r2SCAN+U+rVV10 gives Cr7SbO12 [R-3] a largest atomic moment of 2.40 μB, a magnetisation of 0.00 T and a lead of parallel spins over the best other order of -54.6 meV per magnetic atom. r²SCAN predicts that CrRu4Ga2Al intermetallic [P4/mmm] has a volume of 13.3 Å³ per atom. r²SCAN predicts that Mn2TiO7 [C2221] has a magnetic moment of 0.20 μB per atom. r²SCAN gives K2MnAgH6 (potassium manganese silver hydride) [Fm-3m] a volume of 12.1 Å³ per atom. r2SCAN+rVV10 gives MoMn3As3 (molybdenum manganese arsenide) [P2/m] a density of 6.98 g/cm³, an energy above competing phases of 45 meV/atom, a cohesive energy of 4.00 eV/atom and a states at Fermi level of 0.39 per eV per atom. r²SCAN predicts that Mn2Rh2C (manganese rhodium carbide) [P4/mmm] has a shear modulus of 92 GPa and a Young's modulus of 238 GPa. r²SCAN predicts that BeB2N2 [R-3m] has a formation energy of -0.62 eV per atom. r²SCAN predicts that the (210) facet of Ti2P (titanium phosphide) [Pnnm] has a surface energy of 2.30 J/m².